{"compound": "B2 La3 N4", "system": "slab cut parallel to the (100) plane, slab thickness of about 7 Å", "method": "HISS", "remark": "doubtful: this k-mesh is coarse for a metal", "work function [eV]": 2.8}
{"compound": "Ag1 P2 Sc1 Se6", "space_group": "P-31c, no. 163", "system": "2D slab, 1-layer", "method": "HSE06+D3", "mean distance to the nearest neighbour [Å]": 2.312, "height between the outermost atoms [Å]": 3.515, "lattice constant a [Å]": 6.477}
{"compound": "Ga4Al4AsSb7", "space_group": "P1", "system": "neutral As-on-Ga antisite (site 1 of 4), 32-atom cell, from the pure elements", "method": "HSE06", "remark": "doubtful: it includes the strain energy of another functional's geometry", "formation energy [eV]": 1.8}
{"compound": "pyrite-type PtO₂", "system": "(1 1 1) slab, thickness t = 8.5 Å", "method": "WC", "remark": "doubtful: it includes the strain energy of another functional's geometry", "surface energy [J/m²]": 1.5}